Crystal, System, Method, Remark, NQCC C_Q for Ga-71 [MHz]
amorphous InGaZnO4, "Ga atom (bonded to 6 O; 2.54 Å from the defect) at interstitial H (charge -1; as a hydroxyl; nearest metals Ga at 2.4 Å, Ga at 2.5 Å, Ga at 2.7 Å, In at 2.8 Å and Ga at 2.9 Å)", LAK on r2SCAN geometries, "such values missed their lab check; a learned potential made the glass; it may ionize in a larger cell; metals trap two of the electrons, and in HSE06 such forms are almost never as stable as charge +1", -18.1